First-principles data

[DFT-PBEsol] K4Au2PBi (space group Amm2), -1% [100] uniaxial strain (remark: doubtful): orientationally averaged effective hole mass (harmonic average) = 1.184 mₑ
[DFT-r2SCAN] NaO2Cl (space group Cmcm): orientationally averaged effective hole mass (harmonic average) = 2.186 mₑ
[revTPSS] Al2TaNbO8 (space group Cm): orientationally averaged effective hole mass (harmonic average) = 2.713 mₑ
[DFT (LDA)] BiCdAsO5 (space group P-1), +3% (001) biaxial strain (remark: doubtful): orientationally averaged effective hole mass (harmonic average) = 3.944 mₑ
[DFT-PBEsol] CuYBaS2Te (space group Cmcm): orientationally averaged effective hole mass (harmonic average) = 0.394 mₑ
[vdW-DF2] WTiO5 (space group Pmc21), +1.5% [100] uniaxial strain, lateral dimensions fixed (remark: doubtful): orientationally averaged effective hole mass (harmonic average) = 4.891 mₑ
[DFT-r2SCAN] LuGa2Al4P7 (space group Imm2), at 0.5 GPa: orientationally averaged effective hole mass (harmonic average) = 0.527 mₑ
[DFT-r2SCAN] Pb3CdS4 (space group Pmm2): orientationally averaged effective hole mass (harmonic average) = 0.147 mₑ
[PBEsol+D3(BJ)] B3 BeS, -2% (001) biaxial strain: orientationally averaged effective hole mass (harmonic average) = 0.447 mₑ, elastic strain energy = 6.784 meV atom⁻¹, mean in-plane stress σ∥ (positive = tensile) = -3.765 GPa
[WC] matlockite-type BaFI (space group P4/nmm) (remark: doubtful): orientationally averaged effective hole mass (harmonic average) = 0.855 mₑ
[r2SCAN+D3(BJ)] Cd3Hg5O8 (space group P1) (remark: doubtful): orientationally averaged effective hole mass (harmonic average) = 1.466 mₑ
[DFT-PBEsol] CdZn3Mg4Se8 (space group C2): orientationally averaged effective hole mass (harmonic average) = 0.355 mₑ
[DFT-r2SCAN] Ag2PbSiO4 (space group I-4): orientationally averaged effective hole mass (harmonic average) = 1.463 mₑ
[r2SCAN-L] ordered Mg0.5Cd0.5S (space group Amm2) (remark: doubtful): orientationally averaged effective hole mass (harmonic average) = 1.108 mₑ
[rVV10] C3I3N3 (space group R-3c), at p = 3 GPa: orientationally averaged effective hole mass (harmonic average) = 1.557 mₑ
[DFT-r2SCAN] KCN5O2 (space group Cc) (remark: doubtful): orientationally averaged effective hole mass (harmonic average) = 3.695 mₑ
[DFT-r2SCAN] ZnNiLa2O6 (space group C2/m) (remark: doubtful): orientationally averaged effective hole mass (harmonic average) = 1.145 mₑ
[TASK] ZrHf2Sr2O8 (space group C2/m): orientationally averaged effective hole mass (harmonic average) = 2.634 mₑ
[MS0] BiAgRbCs (space group Ama2) (remark: doubtful): orientationally averaged effective hole mass (harmonic average) = 1.942 mₑ
[r2SCAN+D3(BJ)] C4H9NO4Se (space group Pc), at p = 1 GPa: orientationally averaged effective hole mass (harmonic average) = 1.905 mₑ
[optPBE-vdW] C16H6F4N2O2 (space group P21/c), at p = 6 GPa (remark: doubtful): orientationally averaged effective hole mass (harmonic average) = 2.621 mₑ
[DFT-r2SCAN] CdS (space group P3m1), constrained to the HgS lattice: orientationally averaged effective hole mass (harmonic average) = 0.379 mₑ; vs measured: unstrained CdS (P63mc): hole mass = 0.8 m_e (density-of-states)
[DFT-PBEsol] CdNa2SiSeS3 (space group P2): orientationally averaged effective hole mass (harmonic average) = 0.940 mₑ, total energy with respect to the Cm-ordered phase = -0.136 meV atom⁻¹
[DFT-PBEsol] YMg2SbO6 (space group R3) (remark: doubtful): orientationally averaged effective hole mass (harmonic average) = 3.292 mₑ
[rVV10] C12H18Cd2Cl4N6Se2 (space group P-1) (remark: doubtful): orientationally averaged effective hole mass (harmonic average) = 2.660 mₑ
[LAK] Li5NCl2 (space group Immm): orientationally averaged effective hole mass (harmonic average) = 3.447 mₑ
[DFT-r2SCAN] Pb2CdBeSe4 (space group P3m1): orientationally averaged effective hole mass (harmonic average) = 0.796 mₑ
[MGGAC] O1-NiO2 (space group P-3m1) (remark: doubtful): orientationally averaged effective hole mass (harmonic average) = 2.167 mₑ
[DFT-r2SCAN] Sr3SiO (space group Pnma): orientationally averaged effective hole mass (harmonic average) = 0.207 mₑ
[DFT-PBEsol] CuLuBaS2Se (space group Cmcm), constrained to the BaLaCuS2Se lattice: orientationally averaged effective hole mass (harmonic average) = 0.592 mₑ
[DFT-PBEsol] TlY2CsTe4 (space group P-6m2), +1.2% (0001) biaxial strain: orientationally averaged effective hole mass (harmonic average) = 0.534 mₑ, elastic strain energy = 1.566 meV atom⁻¹, mean in-plane stress σ∥ (positive = tensile) = 0.636 GPa
[rVV10] C9H6AuClN3PS3 (space group P-1), at 4 GPa: orientationally averaged effective hole mass (harmonic average) = 1.469 mₑ